{"formula": "orthorhombic AlMnSc", "sg": "Imma", "case": "V_Mn^{0}, at the Mn-rich extreme", "xc": "DFT-r2SCAN", "defect formation energy [eV]": 1.8}
{"formula": "orthorhombic ordered Ga0.25Al0.75N", "sg": "Pmn21", "case": "V_Ga^{0}, at the Ga-rich extreme", "xc": "DFT-r2SCAN", "defect formation energy [eV]": 7.6}
{"formula": "orthorhombic InPdSr", "sg": "Pnma", "case": "V_In^{0}, at the In-rich extreme", "xc": "DFT-r2SCAN", "defect formation energy [eV]": 1.7}
{"formula": "triclinic PtNi7Si8", "sg": "P-1", "case": "V_Ni^{0}, Wyckoff 2i, x = 0.22, y = 0.91, z = 0.13, nickel-rich growth", "xc": "DFT-r2SCAN", "defect formation energy [eV]": 1.9}
{"formula": "orthorhombic CuInO5P", "sg": "Pnma", "case": "V_P^{0}, at the P-rich extreme", "xc": "DFT-r2SCAN", "defect formation energy [eV]": 12.9}
{"formula": "Ba2YFe3O8", "sg": "P4/mmm", "case": "neutral Ba vacancy, Ba-rich", "xc": "r²SCAN+U", "defect formation energy [eV]": 6.7}
{"formula": "β-MoGe2", "sg": "I4/mmm", "case": "V_Mo^{0}, at the Mo-rich extreme", "xc": "DFT-r2SCAN", "defect formation energy [eV]": 2.2}
{"formula": "Ca3Al2Ge2", "sg": "Immm", "case": "neutral Ge vacancy, Ge-rich", "xc": "DFT-r2SCAN", "defect formation energy [eV]": 2.9}
{"formula": "orthorhombic Co2Sc3Ge3", "sg": "Cmcm", "case": "V_Sc^{0}, Wyckoff 4c, x = 0, y = 0.14, z = 0.25, scandium-rich", "xc": "DFT-r2SCAN", "defect formation energy [eV]": 3.2}
{"formula": "AlSiCN", "sg": "P3m1", "case": "neutral Al vacancy, Al-rich", "xc": "DFT-r2SCAN", "defect formation energy [eV]": 8.4}
{"formula": "La3ScO6", "sg": "Cmc21", "case": "neutral La vacancy, site 8b at 0.19 0.39 0.04, La-rich", "xc": "DFT-r2SCAN", "defect formation energy [eV]": 12.3}
{"formula": "alpha-Al2O3", "sg": "R-3c", "case": "V_O^{0}, at the O-rich extreme", "xc": "DFT-r2SCAN", "defect formation energy [eV]": 7.5}
{"formula": "Ce3In", "sg": "Pm-3m", "case": "neutral In vacancy, In-rich", "xc": "DFT-r2SCAN", "defect formation energy [eV]": 3.2}
{"formula": "tetragonal SrN2", "sg": "I4/mmm", "case": "V_Sr^{0}, at the Sr-rich extreme", "xc": "DFT-r2SCAN", "defect formation energy [eV]": 3.5}
{"formula": "M-Nb2O5", "case": "V_O^{0}, 8h position, fractional coordinates 0.07, 0.07, 0, under oxygen-rich conditions", "xc": "DFT-r2SCAN", "defect formation energy [eV]": 2.8}
{"formula": "tetragonal Ti5Se4", "sg": "I4/m", "case": "V_Se^{0}, at the Se-rich extreme", "xc": "DFT-r2SCAN", "defect formation energy [eV]": 4.3}
{"formula": "trigonal GeSiTe3", "sg": "P-31m", "case": "V_Si^{0}, at the Si-rich extreme", "xc": "r²SCAN+rVV10", "defect formation energy [eV]": 1.4}
{"formula": "tetragonal Mn2La2O3Se2", "sg": "I4/mmm", "case": "V_Mn^{0}, at the Mn-rich extreme", "xc": "DFT-r2SCAN", "defect formation energy [eV]": 1.6}
{"formula": "orthorhombic AlInZnO4", "sg": "Cmcm", "case": "V_Al^{0}, at the Al-rich extreme", "xc": "DFT-r2SCAN", "defect formation energy [eV]": 11.1}
{"formula": "orthorhombic MgBa2P2", "sg": "Cmc21", "case": "V_Ba^{0}, Wyckoff 4a, (x, y, z) = (0, 0.04, 0), Ba-rich chemical potentials", "xc": "r²SCAN+rVV10", "defect formation energy [eV]": 4.6}
{"formula": "hexagonal BaAlBO3F2", "sg": "P-62c", "case": "V_Ba^{0}, at the Ba-rich extreme", "xc": "DFT-r2SCAN", "defect formation energy [eV]": 12.7}
{"formula": "orthorhombic AlYC", "sg": "Cmcm", "case": "V_C^{0}, at the C-rich extreme", "xc": "r²SCAN+rVV10", "defect formation energy [eV]": 1.5}
{"formula": "orthorhombic IrV2B2", "sg": "Pnnm", "case": "Vac_Ir^{0}, at the Ir-rich extreme", "xc": "DFT-r2SCAN", "defect formation energy [eV]": 2.7}
{"formula": "pyroxene-type GaBiO3", "case": "V_Ga^{0}, at the Ga-rich extreme", "xc": "DFT-r2SCAN", "defect formation energy [eV]": 7.7}
{"formula": "Dy6Mn23", "sg": "Fm-3m", "case": "neutral Dy vacancy, Dy-rich", "xc": "DFT-r2SCAN", "defect formation energy [eV]": 3.0}
{"formula": "L21 ZnNi2Ge", "case": "V_Ni^{0}, at the Ni-rich extreme", "xc": "DFT-r2SCAN", "defect formation energy [eV]": 0.0}
{"formula": "tetragonal Cu2Pd9Nb", "sg": "P4/mmm", "case": "V_Nb^{0}, at the Nb-rich extreme", "xc": "DFT-r2SCAN", "defect formation energy [eV]": 2.8}
{"formula": "BeZnGe2As4", "sg": "I-4", "case": "neutral Zn vacancy, Zn-rich", "xc": "DFT-r2SCAN", "defect formation energy [eV]": 2.4}
{"formula": "tetragonal Ir3Si", "sg": "I4/mcm", "case": "V_Si^{0}, at the Si-rich extreme", "xc": "DFT-r2SCAN", "defect formation energy [eV]": 4.0}
{"formula": "tetragonal ordered CdSe0.5S0.5", "sg": "I-42d", "case": "V_Se^{0}, at the Se-rich extreme", "xc": "r²SCAN+rVV10", "defect formation energy [eV]": 3.0}
{"formula": "antiperovskite InLa3N", "sg": "Pm-3m", "case": "V_La^{0}, at the La-rich extreme", "xc": "r²SCAN+rVV10", "defect formation energy [eV]": 2.2}
{"formula": "tetragonal ordered ZnSe0.5S0.5", "sg": "P-4m2", "case": "V_S^{0}, at the S-rich extreme", "xc": "DFT-r2SCAN", "defect formation energy [eV]": 4.1}